DFT results

HfSbH in P-6m2 by r2SCAN, under hydrostatic pressure -> B (hydrostatic compression) 117 GPa